We ran AM05 on orthorhombic silver titanium sulfide Ag2TiS3 (Cmc2_1) and found that its CBM effective mass is 0.87 m_0.